Calculated properties

GaNdTe₂ [P2₁/m] was studied in r2SCAN+rVV10, where its incompressibility equals 54 GPa.
Within r2SCAN meta-GGA, Ba₂O₂F₂ [C2/m] is found to have an incompressibility of 67 GPa.
Cu3Au-type Cu₃Pd was studied in r2SCAN meta-GGA, where its incompressibility equals 169 GPa.
Within r2SCAN meta-GGA, TlBrF [Pm] is found to have an incompressibility of 19 GPa.